Within rev-vdW-DF2, CH3O adsorbed on Ir(111) precovered with 2.9 CH2CHCH2 per nm² (1.03 nm² cell) is found to have a shortest O–Ir bond length between adsorbate and surface of 2.01 Å, a d_max(C-H) within the adsorbate of 1.12 Å and an adsorbate C–O bond length of 1.40 Å.